crystal; symmetry; case; functional; remark; result
the reaction Al(CH2CHCH2)(C2H5)2* → Al(CH2CHCH2)(C2H5)* + C2H5* on Al-terminated Ni2Al3(10-11); -; -; r2SCAN+rVV10//rev-vdW-DF2; this method puts whole depositions too far uphill; surface reaction energy ΔE, each adsorbate in its own cell -0.58 eV
bare Al(111); -; "surface Al atom (bonded to 9 Al, and to F of the adsorbate; 0.2 Å above the adsorbate-free surface's top heavy atom) beside reacted ClF3 (split into Cl (on Al) and 3 × F (on Al)), coverage 0.91 per nm²"; r2SCAN+rVV10; other products may be lower; "shortest Al–Al bond 2.77 Å; largest bonded Al–Al distance 2.95 Å; distance from surface Al to the bonded F atom of the adsorbate 1.82 Å"
Si cluster model SiH(SiH3)(OH)-H undergoing Si-H oxidation by peroxyacetic acid in water; -; +3 explicit H2O, 1 M etchant, 1-step oxidation, alternative to the lowest route found; ωB97M-V/C-PCM//B3LYP-D4; "this method missed its lab check; probably too high, as this functional overestimates saddles with a long O-O bond"; Gibbs energy of activation at 25 °C taken as the largest increase from the reactants or any preceding minimum 135.8 kJ mol⁻¹
zinc-blende Ge0.5Si0.5; F-43m; N interstitial defect (N_i), ordered model, q = +1; HSE06 (partly with r2SCAN force constants) + T-matrix; "not checked against measurements; rough, as its electronic state depends on the k-points; the real, disordered material conducts heat much less well"; lowest-lying phonon scattering resonance frequency, phase-shift derived, sharp or broad 1.8 THz
alpha-cristobalite SiO2 (101) surface carrying 4.9 × 10¹⁴ single silanols/cm²; -; "band of the O-H stretch of weakly hydrogen-bonded OH bonded to Si (the higher in wavenumber of 2 such; one mode per cell) at the reacting site after the step O-SiMe3* + BCl3 → O-BCl2* + SiMe3Cl (earlier: SiMe3(NMe2) binds at O-H and loses NMe2 as HNMe2), 1.6 nm² supercell"; rev-vdW-DF2; "such values missed their lab check in r2SCAN+rVV10; the product may have lower forms"; harmonic frequency 3688 cm^-1
a single Ti adatom on Au(111) under 3% of biaxial compression; -; -; r2SCAN+rVV10; "this method missed its lab check on metal adatoms; the adatom is metastable, as it's lower once it enters or rearranges the surface"; adsorption energy referenced to the isolated gas-phase atom (negative if bound) -3.781 eV
gaseous SiEtCl3; -; name: trichloro(ethyl)silane; binary-encounter-Bethe (BEB) theory on G0W0 levels//ωB97X-D3(BJ); not checked against measurements; position of the maximum in the electron ionisation cross-section 70 eV
hydroxylated rutile SnO2(110), 4.7 OH_t and 4.7 OH_b per nm²; -; "surface Sn atom (bonded to 5 O, and to S of the adsorbate; 1.9 Å below the adsorbate-free surface's top heavy atom) beside the adsorbed product of the step OH* + H2S → SH* + H2O, adsorbate coverage of 0.78 per nm²"; PBEsol ΔSCF on r2SCAN+rVV10 geometries; "its lab check passed, but had no case like this; its calibration, in a metal, may not carry over; the product may have lower forms"; binding energy E_b of the tin 3d5/2 level with respect to the vacuum level of the surface without adsorbates (calibrated to one measured line) 491.86 eV
amorphous In-Ga-Zn oxide (In:Ga:Zn = 2:1:3); -; "O atom (bonded to 2 In and 2 Zn; 2.18 Å from the defect) at interstitial H (charge -1; as a hydroxyl; nearest metals Zn at 2.5 Å, In at 2.5 Å, Zn at 2.5 Å, Zn at 2.6 Å and In at 2.7 Å)"; DFT (r2SCAN); "such values missed their lab check; a learned potential made the glass; it may ionize in a larger cell; metals trap two of the electrons, and in HSE06 such forms are almost never as stable as charge +1"; "nuclear quadrupole coupling constant C_Q of ¹⁷O 1.61 MHz; asymmetry η_Q of the quadrupole coupling tensor 0.76"
hexagonal SiC (4H, P6₃mc) with 1.3×10²¹ Se atoms/cm³ occupying 2.78% of the Si positions; -; uncharged dopants in a regular array, each on a quasi-cubic site next to 4 carbon atoms, r2SCAN lattice as before doping, 3m symmetry at the dopant, SOC ignored; HSE06 on r2SCAN geometries; "not checked against measurements; another form is close in energy, and other methods may prefer it; one dopant per cell can't show mixed charge states"; free-carrier-to-dopant ratio n_free/N_dop (carriers in host bands) 0.00
gaseous GeCl2(OEt); -; name: dichloro(ethoxo)germanium; binary-encounter-Bethe (BEB) theory on G0W0 levels//ωB97X-D3(BJ); not checked against measurements; position of the maximum in the electron ionisation cross-section 72 eV
4H-silicon carbide; -; antisite C on the Si sublattice complexed with substitutional F on the C site (C_Si–F_C), 4H polytype, charge +2, Cs symmetry, local vibrational mode: the highest of 3, mostly of atoms other than the defect's C and F, in a phonon gap; RPBE at r2SCAN's lattice; its lab check passed, but had no case like this; harmonic vibrational frequency 707 cm^-1
ordered In0.5Al0.5P; P-4m2; substitutional Ir on the In site (Ir_In), optimal growth conditions for doping, Ir at -1.21 eV and In at -0.12 eV on a chemical-potential scale where the pure elements are 0; r2SCAN with HSE06 band edges; "an unsure finite-size correction; not checked against measurements"; ΔE_f(q = -3) with the Fermi energy at the VBM 9.10 eV
the gas-phase dissociation Mn(OH)(acac)⁺ → Mn(OH)⁺ + acac; -; acac: acetylacetonato; ωB97M-V//ωB97X-D3(BJ); not checked against measurements; reaction energy for dissociation at 0 K 4.23 eV
amorphous Sc2O3; -; one H2 molecule; transition-state theory on PBE0-D3(BJ) on r2SCAN+rVV10 geometries; "not checked against measurements; a learned potential made the glass; for the intact gas, which may also react with the glass; uncertain by an order of magnitude or more; a real film may be far more permeable; in some cells the top is approximate, as no saddle converged, or a lower path may be missing"; "log10 permeability in mol/(m s Pa) at 25 °C (dilute-gas limit, median of 5 cells) -48.1; log10 permeability in mol/(m s Pa) at 200 °C (dilute-gas limit, median of 5 cells) -35.5; log10 permeability in mol/(m s Pa) at 400 °C (dilute-gas limit, median of 5 cells) -29.1"
wurtzite zinc oxide; -; substitutional Ag on the Zn site complexed with substitutional Si on the Zn site (Ag_Zn–Si_Zn), charge +1, atom: O with 1 Si at 1.66 Å and 3 Zn at 2.13 to 2.17 Å, 1.7 Å from the defect; DFT (r2SCAN); -; "O Bader charge q (ground state) -1.49 e; O Bader charge variation ΔQ with respect to the perfect lattice -0.22 e"